{"formula": "La2H5", "sg": "I41/amd", "case": "(110) surface, 3.9 Å film", "xc": "DFT-LDA", "workfunction [eV]": 2.53}
{"formula": "Ag2Bi2Sr(100)", "sg": "P4/nmm, #129", "case": "film 9.5 angstroms in thickness", "xc": "r²SCAN", "workfunction [eV]": 3.89}
{"formula": "AlRu4Ti3(100)", "sg": "I4/mmm, #139", "case": "film 8.6 angstroms in thickness", "xc": "r2SCAN+D3(BJ)-ATM", "workfunction [eV]": 4.59}
{"formula": "Rh5Ge2Si", "sg": "Pbam", "case": "(100) surface, 5.4 Å film", "xc": "HISS", "workfunction [eV]": 4.67}
{"formula": "GeLa2Ni2Si(11-20)", "sg": "P-6m2, #187", "case": "film 4.1 angstroms in thickness", "xc": "GGA-PBEsol", "workfunction [eV]": 3.76}
{"formula": "CoRhTaZn(100)", "sg": "I-4m2, #119", "case": "film 6.0 angstroms in thickness", "xc": "HSE", "workfunction [eV]": 4.57}
{"formula": "AuBiSn2(11-20)", "sg": "R3m, #160", "case": "film 4.3 angstroms in thickness", "xc": "r²SCAN", "workfunction [eV]": 4.64}
{"formula": "Ti2Rh3Cu", "case": "(10-10) film, about 7 Å thick ({211} on the underlying cubic axes)", "xc": "HSE", "workfunction [eV]": 4.06}
{"formula": "N2TiZr2(010)", "sg": "C2/m, #12", "case": "film 9.2 angstroms in thickness", "xc": "GGA-PBEsol", "workfunction [eV]": 3.38}
{"formula": "CoPt4", "case": "(10-11) film, about 7 Å thick ({733} on the underlying cubic axes), with Ni for the outermost Pt", "xc": "GGA-PBEsol", "workfunction [eV]": 5.31}
{"formula": "IrCoAl2", "sg": "P4/mmm", "case": "(110) surface, 10.3 Å film", "xc": "r²SCAN", "workfunction [eV]": 5.00}
{"formula": "HfSc2Zn6(10-10)", "sg": "P6/mmm, #191", "case": "film 19.3 angstroms in thickness", "xc": "r²SCAN", "workfunction [eV]": 4.21}
{"formula": "Al8FeRh2", "case": "slab model of the (001) surface, thickness ≈ 11 Å, indices referred to the ordered cell", "xc": "HISS", "remark": "not the ground state; doubtful", "workfunction [eV]": 4.61}
{"formula": "β-zirconium monosilicide(100)", "case": "film 7.5 angstroms in thickness", "xc": "AM05", "workfunction [eV]": 3.53}
{"formula": "ZrTe2 (zirconium ditelluride)", "sg": "C2/m, #12", "case": "(001) facet, film 14.5 angstroms in thickness", "xc": "optB88-vdW", "workfunction [eV]": 4.69}
{"formula": "Hf2S3", "case": "(010) film, about 11 Å thick, with O for the outermost S", "xc": "HSE", "workfunction [eV]": 3.05}